Calculated properties

Compound	Theory	Remark	Result
1L-MgI2/1L-CdI2	r2SCAN+rVV10 with HSE06 band edges	this method failed a lab check: barrier for holes	barrier height for holes going from CdI2 to MgI2 0.0931 eV
1L-WS2/1L-TiNBr	r2SCAN+rVV10 with HSE06 band edges	this method failed a lab check: barrier for holes	barrier height for holes going from TiNBr to WS2 -1.09 eV